* ordered Ga0.5Al0.5Sb [R3m]: PBEsol VRH shear modulus G 27.72 GPa, VRH Young's modulus 70.29 GPa, stiffness matrix element C11 90.21 GPa, stiffness matrix element C12 31.76 GPa, stiffness matrix element C13 27.23 GPa, stiffness matrix element C33 101.5 GPa
* In2AlPSb2 [P3m1]: PET-OMat-S (machine-learned potential) VRH shear modulus G 23.24 GPa, VRH Young's modulus 59.47 GPa, stiffness matrix element C11 78.89 GPa, stiffness matrix element C12 29.76 GPa, stiffness matrix element C13 23.53 GPa, stiffness matrix element C33 93.22 GPa
* Nb5Pb [Cmmm]: PET-OMAD-S (machine-learned potential) VRH shear modulus G 50.43 GPa, VRH Young's modulus 136.1 GPa, Voigt-Reuss-Hill Poisson ratio ν_VRH 0.350, polycrystalline longitudinal sound velocity 4.646 km s⁻¹, isotropic aggregate VS 2.233 km s⁻¹, Debye temperature derived from elastic moduli 283.2 K
* TiGe3C4 [P3m1]: PET-OMAD-S (machine-learned potential) VRH shear modulus G 92.94 GPa, VRH Young's modulus 236.2 GPa, stiffness matrix element C11 336.1 GPa, stiffness matrix element C12 100.7 GPa, stiffness matrix element C13 78.77 GPa, stiffness matrix element C33 355.2 GPa
* ScAl3Ga2N6 [P3m1]: MACE-MPA-0+D3(BJ) (machine-learned potential) VRH shear modulus G 75.91 GPa, VRH Young's modulus 198.6 GPa, stiffness matrix element C11 311.9 GPa, stiffness matrix element C12 117.2 GPa, stiffness matrix element C13 97.22 GPa, stiffness matrix element C33 304.1 GPa
* AgAlSiO4 [I-4]: r2SCAN VRH shear modulus G 33.87 GPa, VRH Young's modulus 89.32 GPa, stiffness matrix element C11 129.2 GPa, stiffness matrix element C12 55.23 GPa, stiffness matrix element C13 65.75 GPa
* rhombohedral BaTiO3 [R3m], at 5 GPa: PBEsol (remark: doubtful: two programs disagree under PBEsol) VRH shear modulus G 84.39 GPa, VRH Young's modulus 215.8 GPa, Voigt-Reuss-Hill Poisson ratio ν_VRH 0.279, polycrystalline longitudinal sound velocity 6.598 km s⁻¹, isotropic aggregate VS 3.655 km s⁻¹, Debye temperature derived from elastic moduli 525.7 K; vs measured: BaTiO3 (P4mm) at ambient pressure: Young's modulus 113 GPa, longitudinal speed of sound 5.5 km/s, transverse speed of sound 3160 m/s (298 K, poled ceramic, constant D (piezoelectrically stiffened)); BaTiO3 (tetragonal, P4mm) at ambient pressure: shear modulus 67 GPa (polycrystal, 293 K, isotropic average from single-crystal data), Poisson's ratio 0.332 (polycrystal, 293 K, isotropic average from single-crystal data)
* ZrW3B4 [Pmm2]: PET-OMAD-S (machine-learned potential) VRH shear modulus G 164.2 GPa, VRH Young's modulus 409.1 GPa, Voigt-Reuss-Hill Poisson ratio ν_VRH 0.245, polycrystalline longitudinal sound velocity 6.094 km s⁻¹, isotropic aggregate VS 3.539 km s⁻¹, Debye temperature derived from elastic moduli 528.0 K